## Ge on Cu sites at the (211) twin boundary in θ-CuAl2, most favorable segregation site, 1 solute per 0.74 nm²
r²SCAN results
nearest Cu neighbour distance from the Ge solute: 2.37 Å
nearest Al neighbour distance from the Ge solute: 2.63 Å
q_Bader of the Ge solute: -1.41 e
Ge solute Voronoi volume: 14.0 Å^3